- Sn4Ge4TeSSe6 (Pm): SevenNet-l3i5 (machine-learned potential) (remark: doubtful: the cell and its end members may not have kept one structure) mixing energy relative to Sn2Ge2SSe3 and Sn2Ge2TeSe3 in the R3m structure 1.753 meV atom⁻¹